Q: What does HSE12 give for NbVS5 (space group P21/m) (remark: doubtful: it includes the strain energy of another functional's geometry)?
A: The enthalpy of mixing ΔH_mix from the P21/m end members V2S5 and Nb2S5 is 21.00 meV per atom.

Q: What does PBEsol give for ZnAu3Y2 (space group R-3m)?
A: The bulk modulus B_0 is 109 GPa.

Task: estimate the HSE06 result for TaLaBa2S6 (space group R-3).
Answer: E_f -1.9 eV/atom

Q: What does LDA give for Ge3SSe5 (space group P3m1)?
A: The E_f is -0.2 eV/atom.

Task: estimate the HSE12s result for beta-Sn (space group I41/amd) (-2.4% uniaxial strain along [100]) (remark: doubtful).
Answer: strain energy E_s 3.096 meV per atom

Q: What does MS-B86bl give for Hf2GaC (space group R-3m) (-0.75% uniaxial strain along [11-20])?
A: The calculated energy gap is 0.0 eV.

Q: What does PBEsol give for TaLaCa2O6 (space group C2/m)?
A: The E_f is -3.1 eV/atom.

Q: What does PBEsol give for Mn3Nb2Sc (space group P4/mmm) (at a pressure of 8 GPa)?
A: The magnetic moment per atom is 0.2 μ_B/atom.

Q: What does r2SCAN give for TaNbSi2C4 (space group P3m1) (under uniaxial strain of -1.6% in the [11-20] direction)?
A: The frequency of the lowest Γ-point optical mode (negative values denote imaginary frequencies) is 79.70 cm-1.

Task: estimate the r²SCAN+SOC result for Ga6Ba (space group P4/mmm).
Answer: DOS within ~0.2 eV of E_F 0.382 states/eV per atom

Q: What does HSE06 give for CoNi5 (space group P-62m) (remark: doubtful: the run may have ended in a false, metastable or unconverged electronic or spin state)?
A: The magnetic moment per atom is 1.0 μ_B/atom.

Q: What does N12-SX give for GaHf2As3 (space group P-4m2)?
A: The calculated energy gap is 0.0 eV.

Task: estimate the HISS result for Cd2Hg3Te5 (space group R3m) (-2% biaxial strain in the (0001) plane).
Answer: calculated energy gap 0.8 eV

Task: estimate the r²SCAN+D3(BJ) result for ordered Ga0.5Al0.5Te (space group P-6m2).
Answer: directionally averaged hole effective mass (harmonic mean) 0.313 m₀

Task: estimate the PBEsol result for Zn4BeSe5 (space group I-4).
Answer: elastic stiffness c13 53.73 GPa, elastic stiffness c33 96.38 GPa, elastic stiffness c44 43.95 GPa, Poisson's ratio from the Hill-averaged bulk and shear moduli 0.292, longitudinal sound speed in the polycrystalline material 4.611 km s⁻¹ and transverse elastic wave velocity in the polycrystal 2.499 km s⁻¹

Task: estimate the GAM result for Ga4HgP4Se (space group R3m).
Answer: calculated energy gap 0.7 eV